Computed values

According to r2SCAN+U, MgFe2(PO4)2 (P1, No. 1) has an electron effective mass of 44.00 m_e.
At the r2SCAN level, LiBi2TaS6 (R3) shows an electron effective mass of 1.00 m_e.
According to r2SCAN+rVV10, C14H11NO (P-1, No. 2) has an electron effective mass of 3.50 m_e.
At the r2SCAN+rVV10 level, C12H14CdN4O7S (Cc, No. 9) shows an electron effective mass of 16.00 m_e.
At the r2SCAN+U level, La2MgWO6 (P-1, No. 2) shows an electron effective mass of 5.00 m_e.
At the r2SCAN+rVV10 level, Cs3Cu2Br5 (Pnma, No. 62) shows an electron effective mass of 0.37 m_e.
According to r2SCAN, CuGeO3 (P-1) has an electron effective mass of 5.10 m_e.
At the r2SCAN level, Zr2ON2 (P1, No. 1) shows an electron effective mass of 0.75 m_e.
According to r2SCAN+rVV10, Sn2SiF8 (C2/m, No. 12) has an electron effective mass of 1.60 m_e.
At the r2SCAN+rVV10 level, Cs2SrU3S8 (R3m) shows an electron effective mass of 2.90 m_e.
According to r2SCAN+U, ZnFeSi2O6 (C2/c, No. 15) has an electron effective mass of 0.47 m_e.
According to r2SCAN, MnCr2Se4 (Fd-3m, No. 227) has an electron effective mass of 0.60 m_e.
According to r2SCAN, BaSrB2O5 (P2_1/c, No. 14) has an electron effective mass of 0.51 m_e.
At the r2SCAN+rVV10 level, TlCl3 (C2/m) shows an electron effective mass of 0.58 m_e.
At the r2SCAN level, Cs2LiVO4 (Cmc2_1, No. 36) shows an electron effective mass of 8.60 m_e.
At the r2SCAN+U level, Rb2UOCl5 (I4mm, No. 107) shows an electron effective mass of 12.00 m_e.
At the r2SCAN+rVV10 level, ordered AgGa0.5Al0.5Se2 (I-4, No. 82) shows an electron effective mass of 0.14 m_e.
At the r2SCAN+U level, CrNb2O6 (C2/c, No. 15) shows an electron effective mass of 1.80 m_e.
According to r2SCAN, KScF4 (C2/m, No. 12) has an electron effective mass of 4.20 m_e.
At the r2SCAN+rVV10 level, Cs2MgCl4 (Pnma, No. 62) shows an electron effective mass of 0.42 m_e.
At the r2SCAN+U+rVV10 level, CoC8O4F4·4H2O (P-1, No. 2) shows an electron effective mass of 7.00 m_e.
According to r2SCAN, CaSb2H2F14 (P21/c) has an electron effective mass of 0.97 m_e.
At the r2SCAN+rVV10 level, KRuH2Br8 (C2/m) shows an electron effective mass of 1.30 m_e.
At the r2SCAN+rVV10 level, C12H14Cl2N4Pd2 (P2_1/c, No. 14) shows an electron effective mass of 9.90 m_e.
According to r2SCAN, CsBiF6 (R-3, No. 148) has an electron effective mass of 1.40 m_e.
At the r2SCAN level, Y2NpPuO8 (Pmmm, No. 47) shows an electron effective mass of 3.50 m_e.
At the r2SCAN level, TlSO3Cl (R-3m, No. 166) shows an electron effective mass of 1.50 m_e.
According to r2SCAN, Sr4Al6PoO12 (I-43m, No. 217) has an electron effective mass of 0.36 m_e.
According to r2SCAN, RbCuPdSe5 (P2_1/m, No. 11) has an electron effective mass of 1.50 m_e.
According to r2SCAN+U+rVV10, K2Fe2Br7 (P-1, No. 2) has an electron effective mass of 49.00 m_e.
According to r2SCAN+rVV10, BaTe2 (I4/mcm, No. 140) has an electron effective mass of 0.46 m_e.
At the r2SCAN level, CuS3O9 (Cc, No. 9) shows an electron effective mass of 41.00 m_e.